Within rev-vdW-DF2, solid Bi(C7H14NS2)3 (C7H14NS2 has SMILES CCCCN(CC)C(=S)[S-]) (molecular crystal, space group P-1, 2 formula units per primitive cell) (remark: this method missed its lab check on differences between like compounds; probably too high, as the crystal has no thermal expansion or disorder; a very soft mode may overstate the entropy and pressure) is found to have a sublimation entropy at 298 K and 1 bar of 336 J/(mol K).
the sublimation Hf2(acac)2(OiPr)6(s) → Hf2(acac)2(OiPr)6(g) (molecular crystal, space group P-1, 1 formula unit per primitive cell, hypothetical packing copied from the Zr analogue) was studied in rev-vdW-DF2 (remark: this method missed its lab check on differences between like compounds; probably too high, as the crystal has no thermal expansion or disorder), where its sublimation entropy at 298 K and 1 bar equals 337 J/(mol K).
the sublimation 1/2 Al2(C7H17N2O)2(Me)4(s) → AlC9H23N2O(g) (C7H17N2O has SMILES CN(C)CC([O-])CN(C)C) (molecular crystal, space group P-1, 1 formula unit per primitive cell, hypothetical packing copied from the In analogue, an ordered model of a disordered crystal) was studied in rev-vdW-DF2 (remark: this method missed its lab check on differences between like compounds; probably too high, as the crystal has no thermal expansion or disorder), where its sublimation entropy at 298 K and 1 bar equals 240 J/(mol K).
Within rev-vdW-DF2, solid Cr(C6H7N)(CO)3 (C6H7N has SMILES Nc1ccccc1) (molecular crystal, space group P-1, 2 formula units per primitive cell) (remark: this method missed its lab check on differences between like compounds; probably too high, as the crystal has no thermal expansion or disorder) is found to have a sublimation entropy at 298 K and 1 bar of 212 J/(mol K).
solid Os(C9H12)(acac)2 (C9H12 has SMILES C1=CC2CC=CC(C1)C2) (molecular crystal, space group P-1, 2 formula units per primitive cell, hypothetical packing copied from the Ru analogue) was studied in rev-vdW-DF2 (remark: this method missed its lab check on differences between like compounds; probably too high, as the crystal has no thermal expansion or disorder), where its sublimation entropy at 298 K and 1 bar equals 248 J/(mol K).